L12 Pd3Sn (Pm-3m), +3% biaxial strain in the (111) plane by PET-OMAD-S (machine-learned potential) => energy difference ΔE with respect to the unstrained lattice 20.78 meV atom⁻¹, average in-plane stress (tensile positive) 6.496 GPa